Computed values

We ran DFT-PBEsol on a 2D sheet of ZrHfSe4 and found that its lattice parameter a is 3.723 Å, its b-axis length is 6.449 Å, its average nearest-neighbour interatomic distance is 2.658 Å and its distance between the outermost atomic planes is 3.158 Å.

When rhombohedral CoRuMo4 (R-3m) (at 6 GPa) is calculated with DFT-PBEsol, the cell volume per atom is 15.5 Å³ per atom.

When rhombohedral AlGa2InO6 (R3) ((0001) biaxial strain, ε = +0.5%) is calculated with DFT-PBE, the strain energy per atom is 0.589 meV/atom and the average of the two in-plane principal stresses (tension taken as positive) is 2.044 GPa.

We ran LAK on tetragonal In4AsSb3 (P-4m2) (at 1 GPa) (remark: doubtful: the gap is so narrow that the bands may be crossed or inverted) and found that its calculated lowest direct bandgap is 0.136 eV.